Formula, Symmetry, Case, Functional, Remark, Result, observed
tetragonal Fe6AlGaSi4, I4/mmm, +1.5% axial strain in the [001] direction, PET-MAD-S 1.6 (machine-learned potential), without LO-TO splitting, highest Γ-point phonon frequency 432 1/cm, -
rhombohedral ordered BaGa0.5Al0.5, R3m, -, LDA, -, V/N 36.9 Å^3/atom, -
trigonal Ba3PbSn2O9, P-3m1, -, HSE03, -, V/N 14.5 Å^3/atom, -
monoclinic La2YScO8, Cm, -, HSE06, -, maximum phonon frequency at Γ (simulation cell) 963.1 1/cm; ΔH_mix relative to LaYO4 (Cm) and LaScO4 (Cm) 2.451 meV per atom, -
trigonal CMo2, P-3m1, +0.75% (10-10) biaxial strain, mBEEF, -, V/N 12.4 Å^3/atom, -
tetragonal AuCu5Sn2, I4/mmm, same cell size and shape as AuCu5Ga2, PBEsol, -, mean density of states in a window of roughly ±0.2 eV centred on E_F 0.263 states/eV per atom, -
PdNiGa, P4/nmm, -, HSE06, -, V/N 13.4 Å^3/atom, -
trigonal Mn2RuC6As6, P-31m, -, r²SCAN, doubtful: two programs disagree under PBEsol, highest spin magnetic moment among all atomic sites 4.348 μB, -
trigonal In2S, P-3m1, -, HSE12s, -, calculated energy gap 0.00 eV, -
tetragonal Sc3NiZn2, P4/mmm, -, MS0, -, mean density of states in a window of roughly ±0.2 eV centred on E_F 0.670 states/eV per atom, -
rhombohedral Sr4SnSe5, R-3m, -, OFR2, -, hole effective mass (harmonic mean over directions) 2.478 m_e, -
theta-Al2Cu, I4/mcm, -, r2SCAN+SOC, -, formation energy per atom -0.16 eV atom⁻¹, formation enthalpy = -9.75 kcal/mol (298 K)
monoclinic LuScGe2O7, C2, -, PBEsol, doubtful, hole effective mass (harmonic mean over directions) 2.417 m_e, -
tetragonal W3Si4, I4/mmm, -, HSE06, -, formation energy per atom -0.31 eV atom⁻¹, -
rhombohedral Li2BaMg2Ga2, R-3m, -, PET-OMAD-S (machine-learned potential), -, formation energy per atom -0.23 eV atom⁻¹, -
SrTiPt, P4/nmm, on the lattice of SrHfPt, LDA, -, mean density of states in a window of roughly ±0.2 eV centred on E_F 1.044 states/eV per atom, -